We ran r2SCAN-L on Au substituting for Ag in Ti2AgAl3 [C2/m] (1 in 6) (remark: doubtful: it includes the strain energy of another functional's geometry) and found that its substitution energy is -0.8 eV.
We ran PBEsol on HfB12 [Fm-3m, no. 225] and found that its density of states within about 0.4 eV of the Fermi level is 0.098 states/eV per atom.